Calculated properties

Compound; Symmetry; System; Functional; Remark; Result
Zr2Ta3NbN2; P4mm; -; PBEsol+SOC; -; density of electronic states g(E) within roughly 0.2 eV on either side of the Fermi level 0.640 states/eV per atom
Zr2Sn; P6_3/mmc; -; mTASK; -; density of electronic states g(E) within roughly 0.2 eV on either side of the Fermi level 0.271 states/eV per atom
CaCu4In; F-43m; -; MS1; -; density of electronic states g(E) within roughly 0.2 eV on either side of the Fermi level 0.458 states/eV per atom
LaNiO2; R-3m; -; PBEsol+SOC; doubtful; density of electronic states g(E) within roughly 0.2 eV on either side of the Fermi level 1.097 states/eV per atom
Ru4IrCoSi2; P-4m2; -; DFT (LDA); -; "density of electronic states g(E) within roughly 0.2 eV on either side of the Fermi level 1.141 states/eV per atom; spin polarization near the Fermi level -9.98 %; largest on-site spin moment 0.721 μ_B"
Ag5HF4; R-3m; -; BEEF-vdW; -; density of electronic states g(E) within roughly 0.2 eV on either side of the Fermi level 0.066 states/eV per atom
Ba2Mn2Rh2As3P; C2; at 4.5 GPa; DFT (LDA); -; density of electronic states g(E) within roughly 0.2 eV on either side of the Fermi level 0.548 states/eV per atom
Zr2Ti4GeAs2; Amm2; +3% biaxial strain in the (001) plane; DFT (PBEsol); doubtful: the average over energy may be far from the value at the Fermi level itself, and can even change the other way; density of electronic states g(E) within roughly 0.2 eV on either side of the Fermi level 0.479 states/eV per atom
ZrRu5Si4; P4/mmm; +3.38% shear deformation between [001] and [100]; mBEEF; -; density of electronic states g(E) within roughly 0.2 eV on either side of the Fermi level 0.353 states/eV per atom
VBAsO; P4/nmm; -; DFT (PBEsol); -; "density of electronic states g(E) within roughly 0.2 eV on either side of the Fermi level 0.449 states/eV per atom; spin polarization near the Fermi level 66.66 %; largest on-site spin moment 2.186 μ_B"
BaTaO3; Pm-3m; with the lattice vectors of BaPuO3; DFT (r2SCAN); -; density of electronic states g(E) within roughly 0.2 eV on either side of the Fermi level 0.326 states/eV per atom
CaYAu2Sn2; P-3m1; -; AM05; -; density of electronic states g(E) within roughly 0.2 eV on either side of the Fermi level 0.480 states/eV per atom